- orthorhombic LaInO3 (space group #62), T/K = 300: r2SCAN κ_lat 4.0 W m⁻¹ K⁻¹, κL (isotopically pure) 4.0 W m⁻¹ K⁻¹, phonon thermal conductivity κph in grains of size 100 nm 2.8 W m⁻¹ K⁻¹, lattice thermal diffusivity αL 1.6 mm²/s, CV per unit volume 2.46 MJ/(m³ K), heat-capacity-weighted anharmonic phonon linewidth as a percentage of frequency 3.3
- YGaO3 (space group #15), T/K = 300: r2SCAN κ_lat 5.7 W m⁻¹ K⁻¹, κL (isotopically pure) 5.7 W m⁻¹ K⁻¹, phonon thermal conductivity κph in grains of size 100 nm 3.8 W m⁻¹ K⁻¹, lattice thermal diffusivity αL 2.4 mm²/s, CV per unit volume 2.41 MJ/(m³ K), heat-capacity-weighted anharmonic phonon linewidth as a percentage of frequency 1.7
- Gd2GeO5 (space group #14): r2SCAN (remark: without LO-TO splitting) highest Γ-point phonon frequency 844 cm⁻¹
- 1T-SnSe2, positive charge carriers (holes): r²SCAN + spin-orbit coupling (remark: The undoped crystal's own electrons and holes change the coefficient by 10 μV/K or more up to 10¹⁸ per cm³ at 600 K and up to 10¹⁹ at 900 K, and the second set's often at heavier doping and lower temperature too. Those values, of which some even have their sign reversed, hang on the gap, and on giving electrons and holes the same relaxation time. r2SCAN usually makes a gap too narrow. HSE06 gives these bands a gap of 1.21 eV) thermoelectric power at 900 K and a carrier density of 1e+18 cm⁻³ -164 μV/K, thermoelectric power at 900 K and a carrier density of 1e+19 cm⁻³ 475 μV/K, thermoelectric power at 900 K and a carrier density of 1e+20 cm⁻³ 398 μV/K, thermoelectric power at 900 K and a carrier density of 1e+21 cm⁻³ 213 μV/K
- CaSiF6 (space group #225), n-type carriers: r²SCAN + spin-orbit coupling thermoelectric power at 900 K and a carrier density of 1e+18 cm⁻³ -578 μV/K, thermoelectric power at 900 K and a carrier density of 1e+19 cm⁻³ -380 μV/K, thermoelectric power at 900 K and a carrier density of 1e+20 cm⁻³ -192 μV/K
- Bi12FeO20 (space group #23): r²SCAN+U (remark: without LO-TO splitting) highest Γ-point phonon frequency 635 cm⁻¹
- Y3BeCrS7 (space group #173): r²SCAN and HSE06 optical dielectric constant 6.57, ionic permittivity 8.35, optical index n 2.56, birefringence magnitude 0.094, sub-bandgap reflectance 0.193, electronic contribution to the polarizability 37.2 Å³ per formula unit
- olivine-type NaTbGeO4: r2SCAN phonon free energy at 50 K 64 meV per atom, phonon free energy at 100 K 62 meV per atom, phonon free energy at 200 K 51 meV per atom, phonon free energy at 298 K 33 meV per atom, phonon free energy at 600 K -60 meV per atom, phonon free energy at 1000 K -238 meV per atom